We ran MS2 on a sheet of B2CTe (P3m1) (2 layers) (remark: doubtful) and found that its E_vac − EF is 3.11 eV.
We ran HSE06 hybrid DFT on orthorhombic LiTiPO5 and found that its theoretical largest energy gap near the Fermi level is 5.149 eV and its theoretical HOMO-LUMO gap is 5.149 eV.
When Cl substituting for N (Cl_N) (site 2 of 2) in Zr2NbCN2 (Imm2) (1 in 10) is calculated with GGA-PBEsol (remark: doubtful: it relaxed to a cell whose proportions differ from the given one's by over 8%), the density of electronic states g(E) within roughly 0.4 eV on either side of the Fermi level is 0.368 states/eV per atom.
When a sheet of 1T-HfS2 (2 layers) is calculated with PBE+D3(BJ), the harmonic average of the effective mass of holes over crystal directions is 0.260 m₀.